{"formula": "diamond (C)", "case": "Co_C center, charge 0, spin 1/2, about C2v symmetry, nucleus: C with 3 C at 1.51 to 1.52 Å and 1 Co at 1.75 Å, 1.75 Å from the atom with the most spin, mean of 2 alike", "xc": "PBEsol on HSE06 geometries", "carbon-13 contact hyperfine coupling [MHz]": -9.51, "dipolar part of the ¹³C hyperfine interaction, (A∥ − A_iso)/2 [MHz]": -0.17, "Voronoi atomic spin population ρ [electrons]": 0.002}
{"formula": "3C-SiC", "sg": "F-43m", "case": "Mn on Si's site, 3C polytype, charge -2, spin 5/2, about Td symmetry, nucleus: C with 4 Si at 1.88 to 1.89 Å, 5.66 Å from the atom with the most spin, mean of 4 alike", "xc": "HSE06", "carbon-13 contact hyperfine coupling [MHz]": 0.44, "dipolar part of the ¹³C hyperfine interaction, (A∥ − A_iso)/2 [MHz]": 0.09, "Voronoi atomic spin population ρ [electrons]": 0.001}